Calculated properties

[HSE06 hybrid DFT] orthorhombic dimolybdenum carbide, +1.5% (100) biaxial strain: calculated VBM–CBM gap = 0.00 eV; vs expt.: unstrained Mo2C (alpha-Mo2C, orthorhombic, Pbcn): band gap 0 eV (a metal, no gap)
[HSE06 hybrid DFT] magnesium thiogallate in R3m: calculated VBM–CBM gap = 1.74 eV
[HSEsol] CoNiP in P4/nmm, +3% (100) biaxial strain: calculated VBM–CBM gap = 0.00 eV
[r2SCAN meta-GGA] K2In2S3Te in C2: calculated VBM–CBM gap = 2.28 eV